Computed values

- Ti at the Σ9 (111)/(-1-15)[1-10] asymmetric tilt grain boundary in fcc Cu, substituting for Cu 1.0 Å from the boundary plane, one solute atom per 1.00 nm²: r2SCAN (remark: this method missed its lab check) energy of the segregated solute minus that of the solute on a substitutional site in bulk Cu -0.26 eV
- bare Ge(100) in the p(2×2) buckled-dimer reconstruction, surface Ge atom (bonded to 3 Ge, and to Cl of the adsorbate; 0.6 Å below the adsorbate-free surface's top heavy atom; one of 2 alike) beside the adsorbed product of the step HfCl4 → HfCl3* + Cl*, θ = 0.78 nm⁻²: r2SCAN on r2SCAN+rVV10 geometries (remark: the product may have lower forms) ground-state q_Bader(Ge) 0.43 e, final-state Bader charge of Ge, including the core-hole charge 0.18 e, spread of initial-state Ge 3d5/2 binding-energy shifts over like sites (maximum minus minimum) 0.31 eV
- diamond cubic Si (space group Fd-3m), interstitial Tc, net spin 0 μB at charge +1 and 1 μB at charge 0: DD-r2SCAN (remark: such values missed their lab check) ΔE_rel at q = +1, initial geometry q = 0 0.02 eV, electron–phonon coupling strength (Huang–Rhys factor) in charge state +1, from the geometry of charge state 0 0.55, effective phonon frequency ħΩ for charge state +1 in the +1/0 configuration coordinate diagram 29 meV, ΔE_rel at q = 0, initial geometry q = +1 0.02 eV, electron–phonon coupling strength (Huang–Rhys factor) in charge state 0, from the geometry of charge state +1 0.55, effective phonon frequency ħΩ for charge state 0 in the +1/0 configuration coordinate diagram 29 meV
- BN (space group F-43m), interstitial O, charge +1, 1 unpaired electron, no free-carrier scattering: HSE06 (partly with r2SCAN force constants) + T-matrix and Boltzmann transport (remark: the same calculation in r2SCAN missed its lab check on dopants that give free carriers; the defect's scattering is probably a little low; leaves out scattering by the defect's spin or reorientation; from a small supercell, whose images affect the defect strongly) number density of defects degrading the 300 K lattice thermal conductivity by 10% 7e+18 per cm³, number density of defects degrading the 300 K lattice thermal conductivity by 50% 1.2e+20 per cm³
- anatase (TiO2), missing O atom next to the H interstitial, in the q = +1 charge state: r2SCAN (remark: such values missed their lab check, which had only other elements; the H fills the vacancy) initial-state Ti 2p core-level shift (CLS) in binding energy vs. pristine bulk, mean over 2 atoms 2.0 Å from the defect centre -0.10 eV, Ti 2p XPS binding energy shift from the pristine host (initial-state approximation, one atom 2.1 Å away from the defect center) 0.00 eV, initial-state Ti 2p core-level shift (CLS) in binding energy vs. pristine bulk, mean over 2 atoms 4.3 Å from the defect centre 0.20 eV
- the reaction SiO* → O* + Si* on Si-terminated CoSi2(111): RPBE//rev-vdW-DF2 (remark: not checked against measurements) reaction energy with each species adsorbed separately 0.60 eV
- gaseous RuOF⁺, singlet, cation of: fluorooxoruthenium: ωB97X-D3(BJ) ω_1 (harmonic, 3 modes in ascending order) 177 cm-1, ω_2 (harmonic, 3 modes in ascending order) 785 cm-1, ω_3 (harmonic, 3 modes in ascending order) 1232 cm-1
- amorphous SiO2 with 4.1 OH per nm², bis(2,4-dimethylpentadienyl)ruthenium adsorbed on a full inhibitor layer of (dimethylamino)trimethylsilane (bound by SiMe3(NMe2) + H* → SiC3H9* + C2H7N; 2.8 per nm²), 1.45 nm² cell: rev-vdW-DF2//r2SCAN+rVV10 (remark: not checked against measurements; one patch of a glass that a learned potential made; the slab has a lower form) E_ads of the molecule (negative = bound) -0.52 eV
- amorphous In-Ga-Zn oxide (In:Ga:Zn = 1:1:2), O atom (neighbours Ga at 1.84 Å (which has 5 O), Zn at 1.91 Å (4 O), Zn at 1.97 Å (4 O)), defect-free, quenched sample 3, 1 eV broadening, energy scale calibrated to ZnO's measured peak: r2SCAN with a full core hole (remark: such values missed their lab check; a learned potential made the glass) oxygen K-edge photoabsorption onset (defined by σ reaching 0.25 Mb) 532.10 eV, O K-edge XAS centroid (528–548 eV) 538.75 eV, 1st peak energy in O K-XANES (of 2 peaks) 534.0 eV, position of the 2nd of 2 oxygen K-edge absorption peaks 537.3 eV
- pristine Co(0001) surface, etch step CHF3(g) → CHF2 (on 2 Co) + F (on 3 Co) (CHF3 breaking its C-F bond), surface unit cell of 0.84 nm²: RPBE//r2SCAN+rVV10 (remark: not checked against measurements) reaction barrier with respect to the adsorbed reactant 1.61 eV, transition-state energy relative to the separated reactants 1.77 eV, backward reaction barrier 1.22 eV, overall activation energy, taken as the largest climb from any state to a later one 1.77 eV
- gas-phase silylation MoH2Cp2 + SiH2Cl2 → MoH(SiHCl2)Cp2 + H2: ωB97X-D3(BJ) ΔrS(298 K, 1 bar) -50.3 J/(mol K), ΣZPE(products) − ΣZPE(reactants) -11.3 kJ mol⁻¹
- β-phase Si3N4 (0001) surface with areal densities of 6.0 NH2/nm² and 6.0 NH/nm², band of the C-H stretch of CH3 bonded to N (the 2nd highest in wavenumber of 4 such; one mode per cell) at the reacting site after the step N-H* + Hf(NEtMe)4 → N-Hf(NEtMe)3* + HNEtMe, 1.5 nm² supercell: r2SCAN+rVV10 (remark: the product may have lower forms) mean internuclear distance r of the bonds taking part in the stretch 1.094 Å, Cartesian interatomic force constant along the bond 29.2 eV/Å²